{"formula": "Zr3S4Se2", "sg": "P-3m1", "case": "P at the Se position (P_{Se}), 1 out of 14", "xc": "PET-OMAD-S+D3(BJ) (machine-learned potential)", "substitution energy [eV]": 2.01}
{"formula": "FeSc2Si2", "sg": "C2/m", "case": "Al at the Si position (Al_{Si}) (3-fold site), 1 out of 12", "xc": "PBEsol", "substitution energy [eV]": 1.41}